DFT results

Formula	Functional	Shortest rhenium-rhenium distance [Å]
(213̄4) twin boundary in hexagonal close-packed rhenium	r²SCAN	2.47